Computed values

When an O atom (bonded to 1 In, 1 Ga and 1 Zn; 2.82 Å from the defect) at an O vacancy holding one H (charge -1; as H on metal; the missing O was bonded to 2 Ga and 1 Zn; nearest metals Zn at 1.5 Å, Ga at 1.7 Å, Ga at 2.1 Å, In at 3.3 Å and In at 3.8 Å) in low-density amorphous InGaZnO₄ (5.24 g/cm³) is calculated with HSE06 on r2SCAN geometries (remark: such values missed their lab check; a learned potential made the glass; metals trap two of the electrons, and in HSE06 such forms are almost never as stable as charge +1), the quadrupole coupling C_Q of ¹⁷O is 5.89 MHz.

We ran r2SCAN+rVV10 on α-quartz SiO2(0001) with 9.7 geminal silanols per nm², after replacing 0.7 OH per nm² by F (1.44 nm² cell) and found that its mean Bader charge (added F bonded to 1 Si) is -0.87 e and its mean F-Si bond length (added F bonded to 1 Si) is 1.591 Å.

We ran hybrid DFT (HSE06) on the Ti interstitial in monoclinic HfO₂ (charge +3, spin 1/2, about C1 symmetry, nucleus: Hf with 7 O at 1.99 to 2.34 Å and 1 Ti at 2.57 Å, 2.57 Å from the atom with the most spin) (remark: hardly checked against measurements for such a metal; the isotropic part lacks core polarization) and found that its isotropic ¹⁷⁷Hf hyperfine coupling a is 2.84 MHz and its axial ¹⁷⁷Hf hyperfine coupling b (A∥ = a + 2b) is 4.91 MHz.

When amorphous Cu₅₀Ta₅₀ with one added Mo atom (geometry-optimized from the largest cavities, site average) is calculated with RPBE on r2SCAN geometries (remark: the same calculation in r2SCAN missed its lab check; a learned potential made the glass; single hops understate the barrier to diffusion), the barrier of the easiest single hop is 0.87 eV.

When the band of the symmetric B-H stretch of BH2 bonded to Ge and Si (one mode per cell) at the reacting site after the step B2H6(g) → BH3* + BH3(g) (at the two atoms of one dimer (bare Si and bare Ge)) on otherwise hydrogen-saturated 2×1 silicon (001) surface (2.4 nm² surface cell) is calculated with rev-vdW-DF2 (remark: the product may have lower forms), the harmonic wavenumber is 2473 cm-1.

When *MoO₂(C₂H₅)I + *H → *MoO₂I + *C₂H₆ on Mo(110) is calculated with harmonic transition-state theory on optB88-vdW//rev-vdW-DF2 (remark: the same calculation in rev-vdW-DF2 missed its lab check on barriers; a bond is so stretched that an adsorbate may be little more than its pieces; only an estimate, as no saddle converged), the log10 of the backward rate constant in s⁻¹ (300 °C, per site at unit coverages) is 6.7.

We ran PBE0-D3(BJ)//ωB97X-D3(BJ) on the gas-phase reaction MoH2Cp2 + Si(OH)(OSiH3)3 → MoHCp2(OH) + SiH(OSiH3)3 (second reactant: a molecular model of a lone silanol; surface modeled: silica) (remark: not checked against measurements) and found that its reaction enthalpy at 298 K is 146.9 kJ/mol.

We ran RPBE ΔSCF on r2SCAN+rVV10 geometries on a C atom (in C8H20N2Si; bonded to 2 H, N and C; one of 4 alike) of reacted SiH2(NEt2)2 (split into C8H20N2Si (on Ru) and 2 × H (on Ru)) on bare (0001)-oriented ruthenium surface (surface coverage 0.63 nm⁻²) (remark: its lab check passed, but had no case like this; other products may be lower) and found that its core-level C 1s binding energy (from the Fermi level, calibrated to one measured line) is 285.19 eV.

When the reaction C6H4N3* + H2 → benzotriazole + H* at a full inhibitor layer of benzotriazole (bound by benzotriazole + NH2* → C6H4N3* + NH3; 3.4 per nm²) on amorphous Si3N4 with 4.3 NH2 and 4.3 NH per nm² (1.16 nm² cell, gas at 10 Pa) is calculated with transition-state theory on HSE06-D3(BJ)//r2SCAN+rVV10 (remark: r2SCAN+rVV10 missed its lab check on layers' densities and losses; its edge-sharing tetrahedra may be unusually reactive; one patch of a glass that a learned potential made; the loss may only thin the layer; the slab has a lower form), the log10 of the net rate per site in s⁻¹, ignoring competing reactions (150 °C) is -24.7, the log10 of the net rate per site in s⁻¹, ignoring competing reactions (250 °C) is -19.5, the log10 of the net rate per site in s⁻¹, ignoring competing reactions (350 °C) is -16.1 and the log10 of the net rate per site in s⁻¹, ignoring competing reactions (450 °C) is -13.5.

When polar orthorhombic Pca2₁ Hf₀.₅Zr₀.₅O₂ with La on an Hf site paired with a vacant O site at the 180° domain wall on (100) (with the tetragonal pattern reversed and the polar layers in register, cations ordered in planes that alternate along c, charge +1, defect at (0, 0, 0) and (-0.25, -0.25, -0.25) of the non-polar parent's cell, 3-fold O site, one defect per 51 Å² of wall, wall moving with oxygen crossing the cation plane) is calculated with LDA on r2SCAN+rVV10 geometries (remark: not checked against measurements), the barrier for the same area of wall without the defect is 0.138 eV.

We ran r2SCAN with HSE06 band edges on a Ge-for-Zr substitution in HfO₄Zr [Cmmm, No. 65] and found that its highest stable charge is 1 e and its lowest stable charge is -2 e.